We ran N12 on FePt5 (Cmmm, no. 65) (nonmagnetic calculation) and found that its D(E) averaged from about 0.4 eV below to about 0.4 eV above EF is 1.848 states/eV per atom.
We ran rVV10 on Hf2TaZrS8 (P3m1) and found that its ΔHf is -1.5 eV per atom.
We ran HSE06 on SrZnTi2N4 (P4mm, no. 99) and found that its ΔHf is -1.1 eV per atom.
When Sr4IrAg3 (R-3m, no. 166) is calculated with r2SCAN, the B0 is 38 GPa.